DFT-HSE06 gives trigonal In2VTe4 (P-3m1) a calculated least direct gap of 1.13 eV.

DFT-HSE06 gives triclinic Cu2ZnSnTeSe3 (P1) a calculated least direct gap of 0.75 eV.

DFT-HSE06 gives rhombohedral KMgAsO4 (R-3) a calculated least direct gap of 5.80 eV.

DFT-HSE06 predicts that Ba3OTe2 (P4/nmm) has a calculated least direct gap of 2.47 eV and a calculated band gap with spin-orbit coupling of 2.18 eV.